Computed values

trigonal Pd$_2$Tl$_3$ (No. 164); RPA@r²SCAN; formation energy from the elements: -0.18 eV per atom
cubic ZrCuAuZn (No. 216); TM (remark: doubtful: it includes the strain energy of another functional's geometry); formation energy from the elements: -0.32 eV per atom
trigonal BaPBiO$_6$ (No. 149); GGA-PBEsol; formation energy from the elements: -1.87 eV per atom
monoclinic Au$_2$ZnSnS$_3$Te (No. 8); WC; formation energy from the elements: -0.15 eV per atom
orthorhombic In$_3$GaNAs$_3$ (No. 38); PET-OMat-S (machine-learned potential); formation energy from the elements: 0.02 eV per atom
trigonal In$_2$Au$_2$Sn (No. 164); HSE (remark: doubtful: it includes the strain energy of another functional's geometry); formation energy from the elements: -0.13 eV per atom
tetragonal V$_2$Mn$_3$Al (No. 123); r²SCAN+rVV10 (remark: doubtful); formation energy from the elements: -0.32 eV per atom
hexagonal TiRu$_2$ (No. 187); PET-OMAD-S (machine-learned potential); formation energy from the elements: -0.10 eV per atom
cubic TaRu$_3$B (No. 221); SevenNet-0 (machine-learned potential); formation energy from the elements: -0.31 eV per atom
tetragonal TaRhNiCu (No. 119); r²SCAN-L; formation energy from the elements: -0.33 eV per atom
tetragonal K$_2$AuBr$_4$ (No. 123); GGA-PBEsol; formation energy from the elements: -1.18 eV per atom
PdPtGe (F-43m); GGA-PBEsol; formation energy from the elements: -0.43 eV per atom